Calculated properties

When Ti4Mn3Ru (Pmmm, orthorhombic) is calculated with r2SCAN, the ΔH_f is -0.30 eV per atom.

When K2SrCeTe4 (P2/m) is calculated with r2SCAN+rVV10, the ΔH_f is -1.55 eV per atom.

We ran r2SCAN on BaPbCr2O8 (C2/m, monoclinic) and found that its ΔH_f is -2.12 eV per atom.

We ran r2SCAN on RuIrGaAl (F-43m) and found that its ΔH_f is -0.71 eV per atom.

We ran r2SCAN+U+rVV10 on NaNpVCl6 (P-31c, trigonal) and found that its ΔH_f is -2.04 eV per atom.

We ran r2SCAN+U on Tl2PbCu(NO2)6 (Fmmm, orthorhombic) and found that its ΔH_f is -0.52 eV per atom.

We ran r2SCAN on LiTlF4 (I4_1/a, tetragonal) and found that its ΔH_f is -2.43 eV per atom.

We ran r2SCAN+rVV10 on C4H2OS4 (P2_1/c, monoclinic) and found that its ΔH_f is -0.01 eV per atom.

We ran r2SCAN on Ca4PtIn (C2/c) and found that its ΔH_f is -0.60 eV per atom.

When copper metaphosphate (C2/c, monoclinic) is calculated with r2SCAN+U, the ΔH_f is -2.07 eV per atom.

We ran r2SCAN+U+rVV10 on CaFe2I8 (C2/m, monoclinic) and found that its ΔH_f is -0.66 eV per atom.

When FeNi2Zn (Pmmm, orthorhombic) is calculated with r2SCAN, the ΔH_f is -0.14 eV per atom.

We ran r2SCAN on Ba2PbOsO6 (P-1, triclinic) and found that its ΔH_f is -2.01 eV per atom.

We ran r2SCAN on MgIr2Al2 (P4/mbm) and found that its ΔH_f is -0.80 eV per atom.

We ran r2SCAN on CsRb2K2ReO6 (C2/m, monoclinic) and found that its ΔH_f is -1.79 eV per atom.

When Cs2FeCr(CN)6 (Fm-3m, cubic) is calculated with r2SCAN, the ΔH_f is -0.27 eV per atom.